Relaxed structures from a DFT study of the Ti adatom on Si-terminated C54 TiSi2(011)

They can include metastable forms and reference structures, such as a clean host or a free molecule. Learned potentials proposed many of the starting structures, and made any amorphous part.

A slab (Si98Ti43), relaxed in r2SCAN with the first 56 atoms held:
141
Lattice="14.3359 -5.9228 0 4.7786 11.8455 0 0 0 24" pbc="T T F"
Si 14.336 -5.202 6.5
Si 5.973 -2.241 6.5
Si 10.752 -2.241 6.5
Si 15.531 -2.241 6.5
Si 4.779 0.721 6.5
Si 9.557 0.721 6.5
Si 14.336 0.721 6.5
Si 5.973 3.682 6.5
Si 10.752 3.682 6.5
Si 15.531 3.682 6.5
Si 4.779 6.643 6.5
Si 9.557 6.643 6.5
Si 14.336 6.643 6.5
Si 5.973 9.605 6.5
Ti 8.363 -3.17 7.462
Ti 13.141 -3.169 7.462
Ti 2.389 -0.208 7.462
Ti 7.168 -0.208 7.462
Ti 11.947 -0.208 7.462
Ti 3.584 2.753 7.462
Ti 8.363 2.753 7.462
Ti 13.141 2.753 7.462
Ti 2.389 5.715 7.462
Ti 7.168 5.715 7.462
Ti 11.947 5.715 7.462
Ti 16.725 5.715 7.462
Ti 3.584 8.676 7.462
Ti 8.363 8.676 7.462
Si 10.752 -4.098 8.424
Si 4.779 -1.137 8.424
Si 9.557 -1.137 8.424
Si 14.336 -1.137 8.424
Si 1.195 1.825 8.424
Si 5.973 1.825 8.424
Si 10.752 1.825 8.424
Si 15.531 1.825 8.424
Si 4.779 4.786 8.424
Si 9.557 4.786 8.424
Si 14.336 4.786 8.424
Si 5.973 7.748 8.424
Si 10.752 7.748 8.424
Si 4.779 10.709 8.424
Si 13.141 -5.098 9.46
Si 7.168 -2.137 9.46
Si 11.947 -2.137 9.46
Si 3.584 0.824 9.46
Si 8.363 0.825 9.46
Si 13.141 0.825 9.46
Si 2.389 3.786 9.46
Si 7.168 3.786 9.46
Si 11.947 3.786 9.46
Si 16.725 3.786 9.46
Si 3.584 6.747 9.46
Si 8.363 6.747 9.46
Si 13.141 6.747 9.46
Si 7.168 9.709 9.46
Ti 9.555 -3.063 10.429
Ti 14.328 -3.071 10.439
Ti 1.195 -0.124 10.429
Ti 5.968 -0.11 10.439
Ti 10.75 -0.107 10.418
Ti 9.555 2.858 10.419
Ti 5.974 5.815 10.43
Ti 10.752 5.831 10.425
Ti 15.529 5.805 10.422
Ti 15.514 -0.132 10.476
Ti 4.794 2.849 10.45
Ti 14.342 2.858 10.451
Ti 4.786 8.778 10.459
Ti 9.559 8.789 10.454
Si 11.928 -4.018 11.367
Si 8.329 -1.053 11.384
Si 3.57 -1.013 11.416
Si 13.132 -1.043 11.414
Si 2.399 1.889 11.377
Si 7.177 1.904 11.4
Si 11.957 1.904 11.402
Si 16.714 1.885 11.399
Si 3.589 4.89 11.366
Si 8.361 4.899 11.375
Si 13.132 4.87 11.387
Si 17.902 4.868 11.43
Si 7.184 7.826 11.401
Si 11.953 7.845 11.389
Si 14.298 -4.965 12.298
Si 10.757 -1.99 12.425
Si 9.497 0.862 12.398
Si 10.749 3.985 12.382
Si 14.286 6.811 12.388
Si 15.535 -2.182 12.492
Si 5.992 -2.045 12.489
Si 4.816 0.908 12.474
Si 6.011 3.86 12.499
Si 15.539 3.869 12.535
Si 4.813 6.827 12.458
Si 9.597 6.859 12.495
Si 5.984 9.819 12.519
Si 14.352 0.828 12.605
Ti 13.096 -2.966 13.347
Ti 8.421 -2.916 13.326
Ti 17.902 2.936 13.34
Ti 3.636 2.989 13.28
Ti 8.412 3.003 13.328
Ti 7.179 -0.034 13.442
Ti 2.319 0.09 13.42
Ti 13.14 2.975 13.377
Ti 2.404 5.849 13.411
Ti 7.212 5.878 13.412
Ti 11.96 5.92 13.396
Ti 8.368 8.943 13.353
Ti 11.962 -0.012 13.476
Ti 16.762 5.921 13.461
Si 10.77 2.175 13.905
Si 10.745 -3.799 14.053
Si 6.124 2.139 14.339
Si 15.595 2.12 14.308
Si 6.121 7.969 14.268
Si 10.929 8.07 14.298
Si 14.426 -0.925 14.382
Si 9.549 -0.842 14.407
Si 9.553 5.043 14.424
Si 4.733 5.062 14.367
Si 14.307 5.1 14.409
Si 4.705 10.718 14.445
Si 4.641 -0.808 14.453
Si 14.3 -4.802 14.701
Ti 1.592 3.02 15.004
Si 3.496 1.267 15.299
Si 8.269 1.279 15.316
Si 3.328 7.169 15.324
Si 8.275 7.186 15.284
Si 13.035 7.155 15.3
Si 12.438 -1.454 15.511
Si 12.162 1.867 15.717
Si 9.551 -2.861 15.922
Si 9.773 3.019 15.907
Si 4.673 3.169 15.919
Si 14.146 3.177 15.866
Si 9.536 9.028 15.911
Si 4.797 8.85 15.981
Si 12.022 -3.712 16.09

A slab (Si98Ti43), relaxed in r2SCAN with the first 56 atoms held:
141
Lattice="14.3359 -5.9228 0 4.7786 11.8455 0 0 0 24" pbc="T T F"
Si 14.336 -5.202 6.5
Si 5.973 -2.241 6.5
Si 10.752 -2.241 6.5
Si 15.531 -2.241 6.5
Si 4.779 0.721 6.5
Si 9.557 0.721 6.5
Si 14.336 0.721 6.5
Si 5.973 3.682 6.5
Si 10.752 3.682 6.5
Si 15.531 3.682 6.5
Si 4.779 6.643 6.5
Si 9.557 6.643 6.5
Si 14.336 6.643 6.5
Si 5.973 9.605 6.5
Ti 8.363 -3.17 7.462
Ti 13.141 -3.169 7.462
Ti 2.389 -0.208 7.462
Ti 7.168 -0.208 7.462
Ti 11.947 -0.208 7.462
Ti 3.584 2.753 7.462
Ti 8.363 2.753 7.462
Ti 13.141 2.753 7.462
Ti 2.389 5.715 7.462
Ti 7.168 5.715 7.462
Ti 11.947 5.715 7.462
Ti 16.725 5.715 7.462
Ti 3.584 8.676 7.462
Ti 8.363 8.676 7.462
Si 10.752 -4.098 8.424
Si 4.779 -1.137 8.424
Si 9.557 -1.137 8.424
Si 14.336 -1.137 8.424
Si 1.195 1.825 8.424
Si 5.973 1.825 8.424
Si 10.752 1.825 8.424
Si 15.531 1.825 8.424
Si 4.779 4.786 8.424
Si 9.557 4.786 8.424
Si 14.336 4.786 8.424
Si 5.973 7.748 8.424
Si 10.752 7.748 8.424
Si 4.779 10.709 8.424
Si 13.141 -5.098 9.46
Si 7.168 -2.137 9.46
Si 11.947 -2.137 9.46
Si 3.584 0.824 9.46
Si 8.363 0.825 9.46
Si 13.141 0.825 9.46
Si 2.389 3.786 9.46
Si 7.168 3.786 9.46
Si 11.947 3.786 9.46
Si 16.725 3.786 9.46
Si 3.584 6.747 9.46
Si 8.363 6.747 9.46
Si 13.141 6.747 9.46
Si 7.168 9.709 9.46
Ti 9.562 -3.074 10.447
Ti 14.322 -3.069 10.416
Ti 1.187 -0.1 10.441
Ti 5.965 -0.106 10.435
Ti 10.745 -0.114 10.441
Ti 15.53 -0.108 10.425
Ti 4.784 2.847 10.431
Ti 14.334 2.842 10.45
Ti 9.557 2.857 10.437
Ti 5.98 5.814 10.425
Ti 10.748 5.817 10.433
Ti 15.527 5.816 10.446
Ti 4.783 8.779 10.44
Ti 9.556 8.781 10.444
Si 11.965 -3.998 11.422
Si 3.577 -1.029 11.389
Si 8.352 -1.045 11.395
Si 13.144 -1.044 11.423
Si 2.382 1.919 11.408
Si 7.162 1.911 11.387
Si 11.939 1.913 11.374
Si 16.728 1.907 11.371
Si 3.613 4.862 11.364
Si 8.362 4.886 11.389
Si 13.131 4.869 11.404
Si 17.916 4.88 11.391
Si 7.178 7.83 11.386
Si 11.948 7.824 11.395
Si 15.535 -2.022 12.329
Si 14.316 -4.95 12.437
Si 9.528 0.924 12.447
Si 10.753 -2.067 12.488
Si 5.973 -2.05 12.486
Si 4.782 0.938 12.452
Si 14.365 0.862 12.478
Si 15.516 3.827 12.512
Si 5.962 3.862 12.499
Si 10.752 3.863 12.489
Si 4.818 6.839 12.456
Si 9.575 6.85 12.47
Si 14.343 6.841 12.47
Si 5.982 9.802 12.489
Ti 8.365 -2.928 13.338
Ti 13.133 2.928 13.346
Ti 8.354 3.001 13.342
Ti 17.924 2.987 13.319
Ti 2.474 5.901 13.315
Ti 8.366 8.934 13.334
Ti 2.373 0.016 13.373
Ti 7.153 -0.031 13.404
Ti 11.877 0.009 13.351
Ti 3.549 3.002 13.37
Ti 7.168 5.892 13.4
Ti 11.93 5.893 13.412
Ti 16.697 5.871 13.383
Ti 13.162 -2.868 13.463
Si 10.786 2.108 14.249
Si 10.858 -3.893 14.301
Si 15.65 2.013 14.271
Si 6.068 2.083 14.276
Si 6.099 8.019 14.255
Si 10.863 8.034 14.267
Si 9.496 -0.871 14.389
Si 4.664 -0.837 14.416
Si 4.733 5.043 14.396
Si 14.244 5.014 14.37
Si 9.484 5.061 14.384
Si 4.672 10.967 14.358
Si 1.091 1.825 14.567
Si 15.441 -1.623 14.694
Si 12.993 -4.793 15.34
Si 3.428 1.232 15.345
Si 8.208 1.254 15.297
Si 3.458 7.171 15.269
Si 8.208 7.199 15.286
Si 12.973 7.191 15.295
Si 13.058 -1.041 15.354
Si 12.781 1.368 15.405
Si 9.513 -2.853 15.904
Si 4.75 3.07 15.919
Si 9.471 3.098 15.919
Si 14.322 3.065 15.892
Si 4.744 9.005 15.885
Si 9.512 9.019 15.899
Ti 14.166 -2.94 16.351

A slab (Si98Ti43), relaxed in r2SCAN with the first 56 atoms held:
141
Lattice="14.3359 -5.9228 0 4.7786 11.8455 0 0 0 24" pbc="T T F"
Si 14.336 -5.202 6.5
Si 5.973 -2.241 6.5
Si 10.752 -2.241 6.5
Si 15.531 -2.241 6.5
Si 4.779 0.721 6.5
Si 9.557 0.721 6.5
Si 14.336 0.721 6.5
Si 5.973 3.682 6.5
Si 10.752 3.682 6.5
Si 15.531 3.682 6.5
Si 4.779 6.643 6.5
Si 9.557 6.643 6.5
Si 14.336 6.643 6.5
Si 5.973 9.605 6.5
Ti 8.363 -3.17 7.462
Ti 13.141 -3.169 7.462
Ti 2.389 -0.208 7.462
Ti 7.168 -0.208 7.462
Ti 11.947 -0.208 7.462
Ti 3.584 2.753 7.462
Ti 8.363 2.753 7.462
Ti 13.141 2.753 7.462
Ti 2.389 5.715 7.462
Ti 7.168 5.715 7.462
Ti 11.947 5.715 7.462
Ti 16.725 5.715 7.462
Ti 3.584 8.676 7.462
Ti 8.363 8.676 7.462
Si 10.752 -4.098 8.424
Si 4.779 -1.137 8.424
Si 9.557 -1.137 8.424
Si 14.336 -1.137 8.424
Si 1.195 1.825 8.424
Si 5.973 1.825 8.424
Si 10.752 1.825 8.424
Si 15.531 1.825 8.424
Si 4.779 4.786 8.424
Si 9.557 4.786 8.424
Si 14.336 4.786 8.424
Si 5.973 7.748 8.424
Si 10.752 7.748 8.424
Si 4.779 10.709 8.424
Si 13.141 -5.098 9.46
Si 7.168 -2.137 9.46
Si 11.947 -2.137 9.46
Si 3.584 0.824 9.46
Si 8.363 0.825 9.46
Si 13.141 0.825 9.46
Si 2.389 3.786 9.46
Si 7.168 3.786 9.46
Si 11.947 3.786 9.46
Si 16.725 3.786 9.46
Si 3.584 6.747 9.46
Si 8.363 6.747 9.46
Si 13.141 6.747 9.46
Si 7.168 9.709 9.46
Ti 9.555 -3.055 10.439
Ti 14.336 -3.074 10.445
Ti 1.195 -0.109 10.424
Ti 5.971 -0.092 10.419
Ti 10.75 -0.102 10.439
Ti 14.335 2.843 10.435
Ti 4.784 2.852 10.446
Ti 9.564 2.862 10.449
Ti 5.966 5.815 10.437
Ti 10.75 5.808 10.422
Ti 15.522 5.816 10.445
Ti 4.787 8.76 10.445
Ti 9.551 8.784 10.417
Ti 15.523 -0.116 10.451
Si 11.934 -3.976 11.372
Si 13.127 -1.063 11.431
Si 3.576 -1.025 11.376
Si 8.372 -1.008 11.38
Si 2.394 1.893 11.392
Si 7.182 1.91 11.39
Si 11.959 1.902 11.402
Si 16.729 1.891 11.393
Si 3.59 4.884 11.403
Si 8.331 4.869 11.394
Si 13.121 4.876 11.403
Si 17.936 4.863 11.364
Si 7.176 7.826 11.39
Si 11.935 7.838 11.377
Si 14.364 -5.007 12.435
Si 5.964 -1.935 12.384
Si 9.502 6.788 12.391
Si 15.51 -2.094 12.514
Si 10.739 -2.046 12.511
Si 4.807 0.914 12.476
Si 9.594 0.94 12.482
Si 14.348 0.905 12.49
Si 5.975 3.869 12.5
Si 10.775 3.889 12.511
Si 15.53 3.877 12.464
Si 4.815 6.847 12.487
Si 14.3 6.851 12.477
Si 5.981 9.772 12.508
Ti 8.333 -2.907 13.341
Ti 3.582 2.972 13.34
Ti 8.379 3.016 13.333
Ti 13.178 2.987 13.341
Ti 16.694 5.963 13.276
Ti 3.605 8.919 13.317
Ti 8.407 8.922 13.32
Ti 13.103 -3.014 13.415
Ti 2.41 -0.054 13.415
Ti 7.187 -0.006 13.394
Ti 11.953 -0.02 13.437
Ti 2.368 5.867 13.402
Ti 7.159 5.909 13.439
Ti 11.971 5.921 13.46
Si 10.77 8.095 13.9
Si 10.74 -3.777 14.261
Si 1.31 2.045 14.307
Si 6.112 2.098 14.278
Si 10.9 2.115 14.303
Si 15.727 2.107 14.288
Si 14.338 5.044 14.294
Si 4.699 11.058 14.316
Si 4.774 -0.901 14.437
Si 14.268 -0.941 14.409
Si 9.493 -0.823 14.423
Si 4.705 5 14.378
Si 9.492 5.075 14.411
Si 6.138 8.126 14.358
Si 3.528 7.079 15.23
Si 3.465 1.243 15.295
Si 13.116 1.245 15.314
Si 8.239 1.289 15.285
Si 8.301 7.178 15.304
Si 12.712 -4.784 15.49
Ti 16.815 4.404 15.494
Si 12.264 7.631 15.608
Si 14.22 -2.962 15.905
Si 9.334 -2.759 15.851
Si 4.757 3.065 15.916
Si 9.533 3.106 15.913
Si 14.359 3.137 15.908
Si 9.808 8.908 15.915
Si 4.656 8.965 15.974

A slab (Si98Ti43), relaxed in r2SCAN with the first 56 atoms held:
141
Lattice="14.3359 -5.9228 0 4.7786 11.8455 0 0 0 24" pbc="T T F"
Si 14.336 -5.202 6.5
Si 5.973 -2.241 6.5
Si 10.752 -2.241 6.5
Si 15.531 -2.241 6.5
Si 4.779 0.721 6.5
Si 9.557 0.721 6.5
Si 14.336 0.721 6.5
Si 5.973 3.682 6.5
Si 10.752 3.682 6.5
Si 15.531 3.682 6.5
Si 4.779 6.643 6.5
Si 9.557 6.643 6.5
Si 14.336 6.643 6.5
Si 5.973 9.605 6.5
Ti 8.363 -3.17 7.462
Ti 13.141 -3.169 7.462
Ti 2.389 -0.208 7.462
Ti 7.168 -0.208 7.462
Ti 11.947 -0.208 7.462
Ti 3.584 2.753 7.462
Ti 8.363 2.753 7.462
Ti 13.141 2.753 7.462
Ti 2.389 5.715 7.462
Ti 7.168 5.715 7.462
Ti 11.947 5.715 7.462
Ti 16.725 5.715 7.462
Ti 3.584 8.676 7.462
Ti 8.363 8.676 7.462
Si 10.752 -4.098 8.424
Si 4.779 -1.137 8.424
Si 9.557 -1.137 8.424
Si 14.336 -1.137 8.424
Si 1.195 1.825 8.424
Si 5.973 1.825 8.424
Si 10.752 1.825 8.424
Si 15.531 1.825 8.424
Si 4.779 4.786 8.424
Si 9.557 4.786 8.424
Si 14.336 4.786 8.424
Si 5.973 7.748 8.424
Si 10.752 7.748 8.424
Si 4.779 10.709 8.424
Si 13.141 -5.098 9.46
Si 7.168 -2.137 9.46
Si 11.947 -2.137 9.46
Si 3.584 0.824 9.46
Si 8.363 0.825 9.46
Si 13.141 0.825 9.46
Si 2.389 3.786 9.46
Si 7.168 3.786 9.46
Si 11.947 3.786 9.46
Si 16.725 3.786 9.46
Si 3.584 6.747 9.46
Si 8.363 6.747 9.46
Si 13.141 6.747 9.46
Si 7.168 9.709 9.46
Ti 9.555 -3.08 10.449
Ti 14.34 -3.067 10.44
Ti 1.201 -0.109 10.425
Ti 5.969 -0.105 10.432
Ti 10.748 -0.107 10.446
Ti 15.523 -0.1 10.442
Ti 9.562 2.849 10.448
Ti 4.778 2.858 10.444
Ti 14.321 2.853 10.417
Ti 5.965 5.816 10.436
Ti 10.745 5.809 10.441
Ti 15.529 5.815 10.424
Ti 4.784 8.77 10.431
Ti 9.557 8.78 10.437
Si 11.949 -4.016 11.371
Si 8.352 -1.053 11.404
Si 3.583 -1.037 11.389
Si 13.138 -1.043 11.391
Si 2.399 1.907 11.387
Si 7.17 1.901 11.395
Si 11.965 1.925 11.422
Si 16.718 1.918 11.409
Si 3.577 4.894 11.389
Si 8.352 4.878 11.395
Si 13.145 4.879 11.423
Si 17.949 4.862 11.364
Si 7.162 7.834 11.387
Si 11.939 7.836 11.373
Si 15.535 3.901 12.329
Si 14.317 0.973 12.438
Si 9.528 6.847 12.447
Si 14.375 -5.007 12.456
Si 5.974 -2.059 12.488
Si 10.737 -2.096 12.511
Si 15.54 -2.044 12.489
Si 4.796 0.927 12.47
Si 9.565 0.919 12.47
Si 5.973 3.873 12.486
Si 10.753 3.857 12.488
Si 14.364 6.786 12.477
Si 4.782 6.862 12.452
Si 5.962 9.785 12.499
Ti 8.354 -2.995 13.345
Ti 13.144 -2.936 13.319
Ti 3.587 3.01 13.334
Ti 8.365 2.996 13.338
Ti 11.877 5.932 13.349
Ti 16.809 5.902 13.315
Ti 8.354 8.923 13.342
Ti 11.918 -0.053 13.383
Ti 2.389 -0.031 13.4
Ti 7.152 -0.03 13.412
Ti 16.708 0.016 13.375
Ti 17.884 3.002 13.37
Ti 7.153 5.892 13.403
Ti 13.161 3.056 13.464
Si 10.787 8.03 14.248
Si 10.869 -3.91 14.271
Si 10.859 2.031 14.301
Si 1.32 2.097 14.255
Si 6.084 2.111 14.267
Si 6.069 8.006 14.277
Si 4.706 -0.862 14.384
Si 9.465 -0.908 14.37
Si 14.23 -0.88 14.358
Si 4.665 5.085 14.415
Si 9.496 5.052 14.39
Si 4.732 10.966 14.396
Si 15.428 1.829 14.566
Si 15.444 4.299 14.695
Si 13.013 -4.674 15.269
Si 12.993 1.129 15.338
Si 3.43 1.276 15.286
Si 8.194 1.269 15.295
Si 3.435 7.155 15.341
Si 8.209 7.175 15.296
Si 13.059 4.885 15.352
Si 12.782 7.292 15.405
Si 9.543 -2.855 15.892
Si 14.3 -2.842 15.885
Si 4.733 3.096 15.9
Si 9.512 3.071 15.904
Si 4.751 8.993 15.919
Si 9.472 9.02 15.919
Ti 14.162 2.984 16.35

A slab (Si98Ti43), relaxed in r2SCAN with the first 56 atoms held:
141
Lattice="14.3359 -5.9228 0 4.7786 11.8455 0 0 0 24" pbc="T T F"
Si 14.336 -5.202 6.5
Si 5.973 -2.241 6.5
Si 10.752 -2.241 6.5
Si 15.531 -2.241 6.5
Si 4.779 0.721 6.5
Si 9.557 0.721 6.5
Si 14.336 0.721 6.5
Si 5.973 3.682 6.5
Si 10.752 3.682 6.5
Si 15.531 3.682 6.5
Si 4.779 6.643 6.5
Si 9.557 6.643 6.5
Si 14.336 6.643 6.5
Si 5.973 9.605 6.5
Ti 8.363 -3.17 7.462
Ti 13.141 -3.169 7.462
Ti 2.389 -0.208 7.462
Ti 7.168 -0.208 7.462
Ti 11.947 -0.208 7.462
Ti 3.584 2.753 7.462
Ti 8.363 2.753 7.462
Ti 13.141 2.753 7.462
Ti 2.389 5.715 7.462
Ti 7.168 5.715 7.462
Ti 11.947 5.715 7.462
Ti 16.725 5.715 7.462
Ti 3.584 8.676 7.462
Ti 8.363 8.676 7.462
Si 10.752 -4.098 8.424
Si 4.779 -1.137 8.424
Si 9.557 -1.137 8.424
Si 14.336 -1.137 8.424
Si 1.195 1.825 8.424
Si 5.973 1.825 8.424
Si 10.752 1.825 8.424
Si 15.531 1.825 8.424
Si 4.779 4.786 8.424
Si 9.557 4.786 8.424
Si 14.336 4.786 8.424
Si 5.973 7.748 8.424
Si 10.752 7.748 8.424
Si 4.779 10.709 8.424
Si 13.141 -5.098 9.46
Si 7.168 -2.137 9.46
Si 11.947 -2.137 9.46
Si 3.584 0.824 9.46
Si 8.363 0.825 9.46
Si 13.141 0.825 9.46
Si 2.389 3.786 9.46
Si 7.168 3.786 9.46
Si 11.947 3.786 9.46
Si 16.725 3.786 9.46
Si 3.584 6.747 9.46
Si 8.363 6.747 9.46
Si 13.141 6.747 9.46
Si 7.168 9.709 9.46
Ti 9.559 -3.07 10.447
Ti 14.33 -3.066 10.407
Ti 1.193 -0.111 10.431
Ti 10.746 -0.11 10.431
Ti 15.53 -0.094 10.418
Ti 4.781 2.849 10.449
Ti 9.557 2.857 10.431
Ti 14.338 2.858 10.438
Ti 5.973 5.814 10.431
Ti 10.749 5.815 10.433
Ti 15.528 5.815 10.44
Ti 4.785 8.79 10.438
Ti 9.563 8.775 10.447
Ti 5.961 -0.109 10.452
Si 11.956 -4.014 11.393
Si 3.572 -1.044 11.425
Si 8.351 -1.044 11.397
Si 13.138 -1.04 11.385
Si 2.395 1.9 11.392
Si 7.17 1.911 11.39
Si 11.943 1.907 11.396
Si 16.728 1.92 11.379
Si 3.598 4.895 11.368
Si 8.356 4.88 11.389
Si 13.138 4.876 11.403
Si 17.905 4.87 11.393
Si 7.171 7.829 11.382
Si 11.957 7.823 11.393
Si 15.556 -1.997 12.348
Si 14.293 -5.02 12.397
Si 5.954 -2.058 12.527
Si 10.756 -2.063 12.489
Si 4.781 0.924 12.5
Si 9.544 0.907 12.452
Si 14.357 0.884 12.475
Si 5.961 3.853 12.511
Si 10.749 3.871 12.474
Si 15.517 3.863 12.5
Si 9.581 6.838 12.47
Si 14.355 6.849 12.479
Si 4.806 6.854 12.458
Si 5.986 9.82 12.515
Ti 8.375 -2.923 13.342
Ti 8.359 2.995 13.347
Ti 17.92 3 13.328
Ti 8.357 8.897 13.328
Ti 13.14 -2.908 13.366
Ti 7.166 -0.026 13.42
Ti 11.95 -0.026 13.412
Ti 13.135 2.939 13.37
Ti 3.537 2.969 13.397
Ti 2.426 5.917 13.353
Ti 7.165 5.888 13.399
Ti 11.945 5.883 13.399
Ti 16.721 5.891 13.402
Ti 2.394 0.038 13.451
Si 1.116 2.172 14.065
Si 10.777 2.115 14.202
Si 10.881 -3.876 14.319
Si 4.698 -0.903 14.329
Si 14.552 -0.935 14.325
Si 6.05 2.108 14.305
Si 15.646 2.095 14.265
Si 6.092 8.006 14.276
Si 10.88 7.999 14.289
Si 9.532 -0.866 14.393
Si 9.493 5.044 14.397
Si 14.256 5.027 14.395
Si 4.725 5.101 14.385
Si 4.698 10.988 14.391
Si 13.123 -4.697 15.311
Si 8.187 1.271 15.312
Si 3.403 7.209 15.3
Si 8.252 7.171 15.281
Si 13.034 7.163 15.268
Si 12.654 1.411 15.508
Si 12.632 -1.123 15.66
Si 2.612 2.028 15.808
Si 4.665 3.21 15.841
Si 9.518 -2.859 15.923
Si 9.51 3.076 15.945
Si 14.276 3.071 15.896
Si 4.741 9.012 15.886
Si 9.53 8.994 15.906
Ti 14.485 -2.817 16.159

A slab (Si98Ti43), relaxed in r2SCAN with the first 56 atoms held:
141
Lattice="14.3359 -5.9228 0 4.7786 11.8455 0 0 0 24" pbc="T T F"
Si 14.336 -5.202 6.5
Si 5.973 -2.241 6.5
Si 10.752 -2.241 6.5
Si 15.531 -2.241 6.5
Si 4.779 0.721 6.5
Si 9.557 0.721 6.5
Si 14.336 0.721 6.5
Si 5.973 3.682 6.5
Si 10.752 3.682 6.5
Si 15.531 3.682 6.5
Si 4.779 6.643 6.5
Si 9.557 6.643 6.5
Si 14.336 6.643 6.5
Si 5.973 9.605 6.5
Ti 8.363 -3.17 7.462
Ti 13.141 -3.169 7.462
Ti 2.389 -0.208 7.462
Ti 7.168 -0.208 7.462
Ti 11.947 -0.208 7.462
Ti 3.584 2.753 7.462
Ti 8.363 2.753 7.462
Ti 13.141 2.753 7.462
Ti 2.389 5.715 7.462
Ti 7.168 5.715 7.462
Ti 11.947 5.715 7.462
Ti 16.725 5.715 7.462
Ti 3.584 8.676 7.462
Ti 8.363 8.676 7.462
Si 10.752 -4.098 8.424
Si 4.779 -1.137 8.424
Si 9.557 -1.137 8.424
Si 14.336 -1.137 8.424
Si 1.195 1.825 8.424
Si 5.973 1.825 8.424
Si 10.752 1.825 8.424
Si 15.531 1.825 8.424
Si 4.779 4.786 8.424
Si 9.557 4.786 8.424
Si 14.336 4.786 8.424
Si 5.973 7.748 8.424
Si 10.752 7.748 8.424
Si 4.779 10.709 8.424
Si 13.141 -5.098 9.46
Si 7.168 -2.137 9.46
Si 11.947 -2.137 9.46
Si 3.584 0.824 9.46
Si 8.363 0.825 9.46
Si 13.141 0.825 9.46
Si 2.389 3.786 9.46
Si 7.168 3.786 9.46
Si 11.947 3.786 9.46
Si 16.725 3.786 9.46
Si 3.584 6.747 9.46
Si 8.363 6.747 9.46
Si 13.141 6.747 9.46
Si 7.168 9.709 9.46
Ti 14.331 -3.069 10.421
Ti 1.196 -0.127 10.425
Ti 5.962 -0.108 10.449
Ti 10.751 -0.103 10.444
Ti 15.531 -0.084 10.396
Ti 4.777 2.848 10.448
Ti 9.559 2.858 10.432
Ti 14.338 2.869 10.433
Ti 5.971 5.811 10.428
Ti 10.749 5.813 10.437
Ti 15.528 5.816 10.444
Ti 4.784 8.779 10.445
Ti 9.565 8.771 10.441
Ti 9.565 -3.063 10.46
Si 11.953 -4.015 11.396
Si 3.579 -1.056 11.411
Si 8.361 -1.026 11.399
Si 13.125 -1.034 11.385
Si 2.398 1.882 11.393
Si 7.165 1.91 11.395
Si 11.951 1.922 11.389
Si 16.729 1.928 11.384
Si 17.881 4.831 11.418
Si 3.59 4.893 11.36
Si 8.363 4.883 11.389
Si 13.147 4.9 11.404
Si 7.164 7.824 11.385
Si 11.957 7.822 11.395
Si 15.563 -1.999 12.342
Si 14.275 -5.083 12.367
Si 14.326 0.939 12.417
Si 4.786 6.823 12.445
Si 5.96 -2.055 12.517
Si 10.782 -2.064 12.541
Si 4.774 0.921 12.495
Si 9.576 0.943 12.472
Si 5.956 3.866 12.5
Si 10.752 3.866 12.493
Si 15.526 3.902 12.487
Si 9.585 6.838 12.468
Si 14.379 6.86 12.501
Si 5.962 9.779 12.529
Ti 13.198 -2.952 13.338
Ti 8.374 -2.908 13.33
Ti 16.708 -0.019 13.328
Ti 8.347 3.007 13.338
Ti 8.356 8.885 13.329
Ti 2.413 -0.037 13.445
Ti 7.161 -0.021 13.424
Ti 11.959 0.011 13.424
Ti 17.891 2.929 13.401
Ti 3.543 2.997 13.378
Ti 13.145 2.997 13.359
Ti 7.164 5.881 13.396
Ti 11.95 5.888 13.418
Ti 16.751 5.913 13.432
Si 1.184 2.053 13.947
Si 14.295 -0.859 14.196
Si 15.564 2.097 14.228
Si 4.711 -0.909 14.338
Si 6.046 2.121 14.297
Si 10.86 2.108 14.286
Si 6.083 7.988 14.287
Si 10.882 8.013 14.279
Si 10.96 -3.838 14.37
Si 9.5 -0.849 14.395
Si 9.483 5.048 14.403
Si 14.291 5.101 14.39
Si 4.676 5.117 14.463
Si 4.684 10.959 14.454
Si 8.17 1.304 15.303
Si 8.223 7.169 15.298
Si 13.019 7.209 15.275
Si 13.304 -4.576 15.356
Si 13.166 1.201 15.362
Si 3.379 7.017 15.402
Si 2.737 1.696 15.631
Si 4.621 3.143 15.848
Si 9.529 -2.82 15.902
Si 9.524 3.09 15.916
Si 14.32 3.165 15.915
Si 4.715 8.917 15.929
Si 9.523 8.99 15.898
Ti 14.979 -2.645 15.966
Si 15.527 0.09 16.01
